Simulation summary

SiO$_{2}$/Si$_{0.75}$Ge$_{0.25}$(001) strained to Si, Si dangling bond (backed by two Si and one Ge, a centre of the Pb family) near the interface, 0.9 Å into the Si0.75Ge0.25 from interface 1, total charge 0, reaction: Si-H + H2O → Si-OH + H2 / RPBE (remark: one path at one site in one model; an end point may not be fully relaxed; the reactants have a lower arrangement; not checked against measurements) / forward reaction barrier: 1.26 eV / ΔE = E$_{final}$ − E$_{initial}$: -0.47 eV